With DFT-PBE, we obtain for V₃Zr₂N₃ [No. 5] a ρ of 6.56 g/cc, an energy above the convex hull of competing phases of 73 meV/atom, an atomization energy per atom of 6.72 eV/atom and a density of states at the Fermi level of 0.76 per eV per atom.
Calculations on PaCs₃O₄ [No. 5] with DFT-r2SCAN yield a ρ of 5.89 g/cc, an energy above the convex hull of competing phases of 6 meV/atom and an atomization energy per atom of 5.01 eV/atom.
With r²SCAN+U, we obtain for Ni₅Ra₅F₂₉ [No. 1] (remark: the magnetic order is undecided) a magnetic moment per atom of 0.03 μB/atom.
With r²SCAN+U, we obtain for GdCr4O12 [R3] a maximum local magnetic moment of 6.85 Bohr magnetons, a μ_0M_s of 0.00 T and an energy by which FM order is favored over the best competing order of -4 meV per magnetic atom.
Calculations on Cr₂Fe₄Ba₂O₁₁ [No. 146] with DFT-HSE06 yield a HSE06 band gap of 3.39 eV.
With DFT-r2SCAN, we obtain for Mo₃S₃Br [No. 148] a formation energy per atom of -0.81 eV/atom.
With DFT-r2SCAN, we obtain for CuSm₂CsSe₄ [No. 63] a ρ of 5.93 g/cc and an energy above the convex hull of competing phases of -18 meV/atom.
With DFT-r2SCAN, we obtain for Ti₄MnN₅ [No. 87] a magnetic moment per atom of 0.00 μB/atom.